Simulation summary

Task: estimate the BSE on r2SCAN result for triclinic Al₂(C₈H₂₂N₂)(PO₄)₂F₂ (space group P1̄, no. 2) (element: O).
Answer: depth of the O K edge's first peak under the conduction band by the Bethe-Salpeter equation -0.5 eV and linear dichroism of the O K edge 1.40 Mb